Computed values

ωB97M-V//ωB97X-D3(BJ) predicts that dissociative electron attachment to gas-phase HfClBr3 yielding HfBr3⁻ + Cl (remark: not checked against measurements) has a thermochemical onset at 0 K of 3.82 eV.
r2SCAN meta-GGA gives a Ga atom (bonded to 4 O; 3.12 Å from the defect) at interstitial H (charge +1; as a hydroxyl; nearest metals Ga at 2.4 Å, Zn at 2.5 Å, Zn at 2.5 Å, Zn at 2.6 Å and Zn at 2.8 Å) in amorphous Ga-Zn-O with Ga:Zn = 1:2 (remark: not checked against measurements; a learned potential made the glass; includes a lasting rearrangement of the glass; without the cell's charged background, about 0.2 eV higher per unit of positive charge; with the core hole its sign may differ) a Ga 1s BE shift (initial state only) vs. mean Ga BE of the defect-free film of -0.24 eV and an initial-state contribution to the Ga 1s binding energy shift, referenced to the same atom with no defect present of 0.23 eV.
LAK ΔSCF on r²SCAN geometries gives the metal atom (of those within 4 Å) whose 1s level changes most at an O vacancy (charge +2) in amorphous phase of InGaZnO4 (270 K/ps quench) (remark: not checked against measurements; a learned potential made the glass; without the cell's charged background, about 0.2 eV higher per unit of positive charge; some sites aren't minima in HSE06; some sites include a lasting rearrangement of the glass) an In 3d ⟨ΔE_b⟩ over 13 In sites (zero at the mean In binding energy of the film without defects) of 0.44 eV, an In 3d XPS binding-energy shift from the element's average in the defect-free film (lowest of 13 sites occupied by In) of 0.04 eV, a ΔBE(In 3d) relative to the In mean in the defect-free film (max of 13 In sites) of 0.83 eV, an average In 3d binding energy shift of the 4 In atoms coordinated by 4 O, with respect to the In average in the defect-free film of 0.59 eV and an average In 3d binding energy shift of the 7 In atoms coordinated by 5 O, with respect to the In average in the defect-free film of 0.34 eV.
RPBE//PBE0-D3(BJ) gives the gas-phase reaction Al(C2H5)2F → Al(C2H5)2 + F (remark: not checked against measurements) a ΔH_298K of reaction of 632.0 kJ mol⁻¹.
r2SCAN meta-GGA predicts that an excess Cu atom dissolved in fluorosilicate glass (SiOF) at 7% F (Fermi level at mid-gap) (remark: not checked against measurements; the glass is a bond-switching model) has a thermodynamically stable charge state of 1 e.
detailed balance with unit sticking on r²SCAN+rVV10//rev-vdW-DF2 predicts that CH2CCHCCH(ads) on the mixed Ni–Si termination of NiSi(010) (unit cell edges b < a < c) (remark: the same calculation in rev-vdW-DF2 missed its lab check on binding energies) has a log10 of the thermal desorption rate constant k_des in s⁻¹ at 200 °C of -32.2, a log10 of the thermal desorption rate constant k_des in s⁻¹ at 300 °C of -22.9 and a log10 of the thermal desorption rate constant k_des in s⁻¹ at 400 °C of -16.4.
r2SCAN meta-GGA gives Ca incorporated on the In sublattice (Ca_In) in bixbyite indium oxide (charge -1, on the In site with 6 O at 2.18 Å, atom: O with 3 In at 2.09 to 2.20 Å and 1 Ca at 2.31 Å, 2.3 Å from the defect) a ground-state partial charge on oxygen from Bader analysis of -1.31 e and an O Bader charge variation ΔQ with respect to the perfect lattice of -0.02 e.
scalar-relativistic r²SCAN predicts that an isolated pair of neutral Co and Sn atoms (lowest electronic state found, relative to the separate atoms) (remark: not checked against measurements) has an interaction energy ΔE_int at 0.3 Å of 8479.0 eV, an interaction energy ΔE_int at 0.35 Å of 5715.4 eV, an interaction energy ΔE_int at 0.4 Å of 3985.4 eV, an interaction energy ΔE_int at 0.45 Å of 2876.4 eV, an interaction energy ΔE_int at 0.5 Å of 2077.3 eV and an interaction energy ΔE_int at 0.6 Å of 1098.4 eV.
r2SCAN meta-GGA gives an O atom (bonded to 1 In and 2 Ga; 2.81 Å from the defect) at an O vacancy holding two H (charge +2; as one H on metal and a hydroxyl; the missing O was bonded to 3 In and 1 Ga; nearest metals In at 2.1 Å, Ga at 2.1 Å, In at 2.4 Å, In at 2.6 Å and In at 3.3 Å) in amorphous In-Ga-O with In:Ga = 2:1 (remark: not checked against measurements; a learned potential made the glass; without the cell's charged background, about 0.2 eV higher per unit of positive charge; with the core hole its sign may differ) an O 1s BE shift (initial state only) vs. mean O BE of the defect-free film of 0.82 eV and an initial-state contribution to the O 1s binding energy shift, referenced to the same atom with no defect present of 0.27 eV.
transition-state theory on optB88-vdW//r²SCAN+rVV10 gives tricarbonyl(trimethylenemethane)ruthenium adsorbed on a full inhibitor layer of pentanenitrile (bound by BuCN → C5H8N* + ½ H2; 2.5 per nm²) on clean (0001) facet of Ru (1.57 nm² cell, gas at 10 Pa) (remark: not checked against measurements; with estimated vibrations) a log10 of the equilibrium fractional coverage by the intact molecule at 250 °C, ignoring reactions of -6.3.
HSE06 on r²SCAN+rVV10 geometries gives the 180° domain boundary on (21-30) in wurtzite ZnS (an IDB* with a kink every 2½ cells, whose step moves those kinks, at -4% biaxial strain across the polar axis) (remark: not checked against measurements) a domain-wall energy of 210.6 mJ/m² and an E_a for one-step motion of the whole domain wall, per unit area of 113.4 mJ/m².
ωB97M-V/SMD//B3LYP-D4 predicts that the aqueous cleavage of the Si-O bond of Si(CH3)3-OSi(OH)3 (a cluster model of a silylated oxide or low-k film) by water (helped by F⁻) (3 further explicit waters, etchant at 1 mol/L, direct path with no adduct) (remark: this method missed its lab check) has a Gibbs free energy barrier at 25 °C (largest rise from the reactants or any preceding minimum) of 112.2 kJ mol⁻¹, a log₁₀(k_TST/s⁻¹) per bond (25 °C, [etchant] = 1 M) of -6.9 and an Eyring log(k_2/M⁻¹ s⁻¹) per bond at 25 °C and infinite dilution of -6.9.